Computed values

According to r2SCAN ΔSCF on r2SCAN+rVV10 geometries, a Cl atom (in Cl4H2NSi2; bonded to Si; Cl-Si 2.09 Å) of the adsorbed product of the step N-Si(SiCl3)Cl2* + NH3 → N-Si(SiCl3)Cl(NH2)* + HCl (earlier: Si2Cl6 binds at N-H and loses Cl as HCl; SiCl3 = trichlorosilyl) on NH2- and NH-covered beta-phase Si3N4(0001) (6.0 and 6.0 per nm², respectively) (adsorption density 0.67 nm⁻²) (remark: its lab check passed, but had no case like this; the product may have lower forms) has an EB(Cl 2p3/2) (adsorbate-free surface E_vac = 0, calibrated to one experimental line) of 203.77 eV.
According to optB88-vdW//rev-vdW-DF2, Ti(NH2)F3* → Ti(NH)F3* + H* on N/Ti-terminated TiN(100) (remark: this method puts whole depositions too far uphill) has a reaction energy with each species adsorbed separately of 0.82 eV.
According to r2SCAN-D4//ωB97X-D3(BJ), the gas-phase dissociative ionization e⁻ + IrCp(chd) → Ir(chd)⁺ + Cp + 2 e⁻ (chd: 1,3-cyclohexadiene) (remark: not checked against measurements) has a minimum energy thermochemically required for the reaction at 0 K of 11.38 eV.
According to r2SCAN, N on the Al site in wurtzite aluminum nitride in P6_3mc (total spin moment of 0 μB in the 0 charge state and 1 μB in the -1 charge state, with a metastable structure in the 0 charge state) (remark: a lower electronic state was found; such barriers missed their lab check, and real ones can be far lower) has a classical electron trapping barrier from configuration-coordinate potential energy curves, defect charge 0 before capture of 1.50 eV, an Eb (Marcus), electron capture, q = 0 of 1.11 eV and a nonradiative hole capture barrier in the Marcus approximation, charge state -1 before capture of 0.31 eV.